ordered Hf0.125Ti0.875O2 (011) surface (P1, no. 1) / r²SCAN / surface energy σ: 1.11 J m⁻²
AgO (silver(II) oxide) (P42/nbc, no. 133) / r²SCAN / net magnetization: 0.00 Bohr magnetons per atom